Calculated properties

Formula & Symmetry & Case & Theory & Remark & Result \\
\hline
MgScGaO4 & Imma & Zr on Sc's site, in the growth that favours it most & r2SCAN with HSE06 band edges & further charges may be stable & ΔEf(q = +1) with the Fermi energy at the VBM -2.92 eV; ΔEf(q = 0) with the Fermi energy at the VBM 1.42 eV \\
HfSiO4 & I41/amd & vacancy of Hf next to interstitial H & hybrid DFT (HSE06) & - & total magnetic moment in charge state -1 0 μB; total magnetic moment in charge state -3 0 μB \\
CuAl2AsSe2 & I-4m2 & (001) surface, ending in half a plane of Cu over Se, from the bulk band edges & hybrid DFT (HSE06) & - & CBM depth below vacuum 3.56 eV \\
ZnMoF5 & #15 & (001) slab, terminated by half a layer of ZnF over F, from the bulk band edges & hybrid DFT (HSE06) & - & CBM depth below vacuum 4.37 eV \\
Cd2GeP4 & #62 & neutral missing cadmium atom (v_Cd), Cd-rich chemical potentials & DFT (r2SCAN) & - & formation enthalpy 1.90 eV \\
RhSbO4 & #109 & (110) slab, terminated by 2 O over RhSb, from the bulk band edges & hybrid DFT (HSE06) & - & CBM depth below vacuum 5.49 eV \\
IrSbTe & #198 & - & r2SCAN with HSE06 band edges & - & p-type pinning energy E_pin(p) − E_VBM 0.24 eV; EC − EF at the n-type dopability limit -0.18 eV \\
NaEuAsS4 & #40 & (110) slab, terminated by S over S and S, from the bulk band edges & hybrid DFT (HSE06) & - & CBM depth below vacuum 4.35 eV \\
Ba3Sn2P4 & #14 & phosphorus-site selenium (Se_P), Wyckoff 4e, fractional coordinates (0.07, 0.68, 0.2), defect formation energy minimized over allowed chemical potentials & r2SCAN+rVV10 with HSE06 band edges & further charges may be stable & formation energy (EF = Eg/2) 0.46 eV \\
SrCl2·2H2O & #15 & - & r2SCAN+rVV10 & - & interlayer d-spacing of the bulk 5.57 Å; shortest interlayer contact distance d_min 2.29 Å \\
LaTaON2 & #69 & (010) slab, terminated by La2N2 over O, from the bulk band edges & DFT (r2SCAN) & - & VBM depth below vacuum 2.60 eV \\
4H-SiC & - & complex formed by silicon-site germanium and interstitial carbon (Ge_Si–C_i) & hybrid DFT (HSE06) & another spin is within 0.1 eV & total magnetic moment in charge state 0 2 μB \\
AgCuGa2Te2Se2 & #5 & tellurium-site nitrogen (N_Te) & r2SCAN+rVV10 with HSE06 band edges & - & ε(0/1−) − Ev 0.04 eV; Ec − ε(0/1−) 1.15 eV \\
AlB2-type ZrB2 & - & dilute zirconium-site lanthanum (La_Zr) & DFT (r2SCAN) & - & solution energy at the solubility limit 2.56 eV; ΔV 11.7 Å³ per solute atom \\
Ca1.5Ba0.5CuO3 & #71 & random-alloy phase & DFT (r2SCAN) & - & mean atomic volume 13.6 A^3/atom \\
Sc3ZrCu4 & #123 & (001) slab, terminated by Cu over Sc, Cu and Zr & DFT (r2SCAN) & - & work function Φ 4.27 eV \\
monoclinic HfO2 & - & complex formed by hafnium-site scandium and hafnium-site scandium (Sc_Hf–Sc_Hf) & hybrid DFT (HSE06) & - & total magnetic moment in charge state 0 0 μB; total magnetic moment in charge state -2 0 μB \\
Sr0.75Ca0.25MoO4 & #88 & random-alloy phase & hybrid DFT (HSE06) & - & theoretical Eg 5.15 eV \\
Y4CrOS6 & Pmn21 & (010) surface, ending in 2 S over Y and YO, from the bulk band edges & DFT (r2SCAN) & - & CBM depth below vacuum 4.06 eV \\
rhombohedral Al4C3 & R-3m & Al vacancy, site 6c at 0 0 0.29 & r2SCAN with HSE06 band edges & - & emission bandwidth at 300 K for hole capture by a center of charge -3 0.42 eV \\
AlN & - & complex formed by aluminum-site hafnium and an interstitial hydrogen atom (Hf_Al–H_i) & hybrid DFT (HSE06) & - & ε(2+/0) − Ev 2.38 eV; Ec − ε(2+/0) 3.22 eV; ε(0/1−) − Ev 5.45 eV; Ec − ε(0/1−) 0.15 eV \\
Al0.25Fe0.75BO3 & #167 & random-alloy phase & hybrid DFT (HSE06) & - & theoretical Eg 3.74 eV \\
Pd2RhTe4 & #12 & (100) slab, terminated by Pd over Te & DFT (r2SCAN) & - & mean tensile surface stress (τ11 + τ22)/2 -0.2 N/m \\
La3B2N4 & #71 & (001) slab, terminated by La over 2 N & DFT (r2SCAN) & - & work function Φ 1.89 eV \\